Calculated properties

r²SCAN gives Ba2Pt3InSn4 in P-4m2 a 5p orbital population per In atom (occupied states) of 2.2, a centroid of the occupied In 5p PDOS (EF = 0) of -3.73 eV, a 5s orbital population per Sn atom (occupied states) of 1.5, a centroid of the occupied Sn 5s PDOS (EF = 0) of -7.51 eV, a 5p orbital population per Sn atom (occupied states) of 2.9 and a centroid of the occupied Sn 5p PDOS (EF = 0) of -2.97 eV.
r²SCAN predicts that Mn3Se2S2 in P-1 has an average Mn Bader charge of 1.24 e, an average Se Bader charge of -0.86 e and an average S Bader charge of -1.00 e.
r²SCAN gives IrRhWNb in I-4m2 an average volume of niobium atoms by Bader partitioning of 12.2 Å^3, an average volume of tungsten atoms by Bader partitioning of 14.6 Å^3, an average volume of rhodium atoms by Bader partitioning of 15.7 Å^3 and an average volume of iridium atoms by Bader partitioning of 18.4 Å^3.
r2SCAN+rVV10 shifted to the HSE06 gap predicts that ZnYTlSe3 in Cmcm has a refractive index na at 589 nm of 2.91, a refractive index n along [010] at λ = 589 nm of 2.86 and a refractive index at 589 nm for light polarized along c of 2.86.